Computed values

Within HSE06 on r2SCAN geometries, an O atom (bonded to 2 In and 1 Ga; 3.67 Å from the defect) at an O vacancy holding one H (charge +1; as H on metal; the missing O was bonded to 1 Ga and 2 Zn; nearest metals Ga at 1.6 Å, Zn at 2.0 Å, Zn at 2.1 Å, Zn at 3.4 Å and Ga at 3.6 Å) in reduced-density amorphous InGaZnO4 (ρ = 5.24 g cm⁻³) (remark: such values missed their lab check; a learned potential made the glass) is found to have a quadrupole coupling C_Q of ¹⁷O of 4.26 MHz.